DFT results

| Compound | Space group | System | Method | Remark | Result |
|---|---|---|---|---|---|
| Ti₃Sn | Pm-3m | -0.8% biaxial strain in the (001) plane | r2SCAN+SOC | - | N(E) within ~0.2 eV of E_F 1.255 states/eV per atom; mean magnitude of the group velocity on the Fermi surface 2.093 10⁵ m/s; elastic strain energy 0.575 meV atom⁻¹; average in-plane stress (tensile positive) -0.596 GPa |
| ScCo₂Al | Fm-3m | - | r2SCAN | - | N(E) within ~0.2 eV of E_F 0.137 states/eV per atom |
| Ta₂Mo₃ | I4/mmm | - | HSE06 | - | N(E) within ~0.2 eV of E_F 0.439 states/eV per atom |
| WC-type RuB | - | - | PBEsol | - | N(E) within ~0.2 eV of E_F 0.269 states/eV per atom; mean magnitude of the group velocity on the Fermi surface 6.718 10⁵ m/s; arithmetic mean of the Voigt and Reuss shear moduli 195.3 GPa; Young's modulus E in the Hill approximation 490.3 GPa; elastic constant C11 571.3 GPa; elastic constant C12 203.1 GPa |
| SrIrO₃ | Imma | - | r2SCAN | - | N(E) within ~0.2 eV of E_F 0.733 states/eV per atom |
| In₄N₂PAs | Pm | +2.25% shear strain between [010] and [001] | r2SCAN | - | N(E) within ~0.2 eV of E_F 0.129 states/eV per atom; elastic strain energy 1.112 meV atom⁻¹; shearing stress (τ) 0.729 GPa |
| HfVTi₂N₄ | Cmmm | - | TM | - | N(E) within ~0.2 eV of E_F 0.463 states/eV per atom |
| Hf₂Ti₂CN | Cmmm | - | optB88-vdW | - | N(E) within ~0.2 eV of E_F 0.548 states/eV per atom |
| MgAg₂Zn₃ | P6/mmm | - | r2SCAN+rVV10 | - | N(E) within ~0.2 eV of E_F 0.283 states/eV per atom |
| InAuSb₂ | Pmm2 | - | LDA | doubtful: the cells may differ in a second way, such as a distortion that only some of them made, so their differences needn't come from the stated change | N(E) within ~0.2 eV of E_F 0.411 states/eV per atom; mean magnitude of the group velocity on the Fermi surface 9.553 10⁵ m/s |
| Ni3Si | Pm-3m | - | HSE06 | - | N(E) within ~0.2 eV of E_F 0.337 states/eV per atom; mean magnitude of the group velocity on the Fermi surface 1.940 10⁵ m/s |
| Cu2ZnPbSe4 | I-4 | at 2 GPa | PBEsol | - | N(E) within ~0.2 eV of E_F 0.283 states/eV per atom |